Computed values

tetragonal ordered In₀.₂₅Ga₀.₅Al₀.₂₅P in P-4m2, +4.5% axial strain along [001] at fixed cross-section | GW (G0W0@PBEsol) | calculated smallest direct gap: 1.854 eV
hexagonal Sr₃PBi in P-6m2 | DFT (LDA) | calculated band gap: 0.00 eV
trigonal ordered Zn₀.₅Hg₀.₅S₀.₅Se₀.₅ in P3m1, at 0.5 gigapascals | DFT (r2SCAN) | lattice constant a: 4.075 Å | lattice constant c: 6.724 Å | density: 6.475 g/cm³ | mean distance to the nearest neighbour: 2.416 Å | shortest distance from Hg to its first shell of neighbours: 2.553 Å | longest distance from Hg to its first shell of neighbours: 2.635 Å
hexagonal AgIn in P-6m2, biaxially strained by +4.5% in the (0001) plane | PET-OMat-S (machine-learned potential) | energy relative to the unstrained cell: 19.53 meV/atom | mean in-plane stress, positive in tension: 1.270 GPa
rhombohedral MnPdTi₂O₆ in R3, at the lattice parameters of MnNiTi₂O₆ | DFT (PBEsol) | net magnetic moment: 0.30 μB per atom
Cu2ZnSnS4 in I-4, +3% biaxial strain in the (001) plane | DFT (r2SCAN) | strain normal to the (001) plane: -3.760 %
TaNbN2 in Pmm2, +1% biaxial strain in the (001) plane | DFT (PBEsol) (remark: doubtful) | density of states within about 0.2 eV of the Fermi level: 0.059 states/eV per atom
tetragonal ordered Ge₀.₅Si₂.₅N₄ in I-4 | DFT (PBEsol) | formation energy: -1.00 eV per atom